1. the reaction RhO(CH2CHCH2)* → Rh(CH2CHCH2)* + O* on Rh(111): harmonic transition-state theory on r2SCAN+rVV10//rev-vdW-DF2 (remark: the same calculation in rev-vdW-DF2 missed its lab check on barriers; the slab's lower magnetic state isn't used) log10 of the forward rate constant in s⁻¹ at 200 °C 11.1, log10 of the forward rate constant in s⁻¹ at 300 °C 11.4, log10 of the forward rate constant in s⁻¹ at 400 °C 11.6, lg(k_rev/s⁻¹) at 300 °C, site-normalised, unit coverages 11.1
2. reaction Ru(Me-amd)2(CO)* → Ru(Me-amd)(CO)* + Me-amd* on Ru(10-15), Me-amd: N,N'-dimethylacetamidinate: harmonic transition-state theory on RPBE//rev-vdW-DF2 (remark: the barrier may be too low, as DFT didn't follow the whole path) log10 of the forward rate constant in s⁻¹ at 200 °C 13.0, log10 of the forward rate constant in s⁻¹ at 300 °C 13.1, log10 of the forward rate constant in s⁻¹ at 400 °C 13.1, lg(k_rev/s⁻¹) at 300 °C, site-normalised, unit coverages 2.3
3. surface reaction CH2NC* + O* ⟶ CHNC* + OH* on the Mo(111) slab: harmonic transition-state theory on RPBE//rev-vdW-DF2 log₁₀(k_1/s⁻¹), forward step, per site with θ = 1 for each adsorbed reactant, T = 200 °C 4.7, log₁₀(k_1/s⁻¹), forward step, per site with θ = 1 for each adsorbed reactant, T = 300 °C 6.2, log₁₀(k_1/s⁻¹), forward step, per site with θ = 1 for each adsorbed reactant, T = 400 °C 7.2, lg(k_rev/s⁻¹) at 300 °C, site-normalised, unit coverages 5.7
4. Si3H8(a) + I(a) → SiH3SiH2SiH2(a) + HI(a) on TaSi2(10-12) (Si-terminated): harmonic transition-state theory on RPBE//rev-vdW-DF2 (remark: the surface itself rearranges; only an estimate, as no saddle converged) log₁₀(k_1/s⁻¹), forward step, per site with θ = 1 for each adsorbed reactant, T = 200 °C 1.0, log₁₀(k_1/s⁻¹), forward step, per site with θ = 1 for each adsorbed reactant, T = 300 °C 2.9, log₁₀(k_1/s⁻¹), forward step, per site with θ = 1 for each adsorbed reactant, T = 400 °C 4.3
5. Si3H8* + I* → SiH3SiH2SiH2* + HI* on Si-terminated tetragonal MoSi2(112): harmonic transition-state theory on r2SCAN+rVV10//rev-vdW-DF2 (remark: the same calculation in rev-vdW-DF2 missed its lab check on barriers) log₁₀(k_1/s⁻¹), forward step, per site with θ = 1 for each adsorbed reactant, T = 200 °C 0.6, log₁₀(k_1/s⁻¹), forward step, per site with θ = 1 for each adsorbed reactant, T = 300 °C 2.6, log₁₀(k_1/s⁻¹), forward step, per site with θ = 1 for each adsorbed reactant, T = 400 °C 4.1, lg(k_rev/s⁻¹) at 300 °C, site-normalised, unit coverages 8.2
6. reaction cyclo[CH(SiCl)CHCHCHCH]* → (Cp)* + SiCl* on Si/Ti-terminated C54-TiSi2(131) (axes a < b < c): harmonic transition-state theory on optB88-vdW//rev-vdW-DF2 (remark: the same calculation in rev-vdW-DF2 missed its lab check on barriers; an earlier saddle may be higher) log10 of the forward rate constant in s⁻¹ at 200 °C 11.8, log10 of the forward rate constant in s⁻¹ at 300 °C 12.1, log10 of the forward rate constant in s⁻¹ at 400 °C 12.3, lg(k_rev/s⁻¹) at 300 °C, site-normalised, unit coverages 2.6
7. Zn(C2H5)–acac bond cleavage in Zn(C2H5)(acac)*, leaving Zn(C2H5)* and acac*, on Ir(111), acac: acetylacetonate: harmonic transition-state theory on RPBE//rev-vdW-DF2 log10 of the forward rate constant in s⁻¹ at 200 °C 13.0, log10 of the forward rate constant in s⁻¹ at 300 °C 13.1, log10 of the forward rate constant in s⁻¹ at 400 °C 13.1, lg(k_rev/s⁻¹) at 300 °C, site-normalised, unit coverages 9.1, log10 of the probability of reaction per surface impingement from the gas at 300 °C -7.4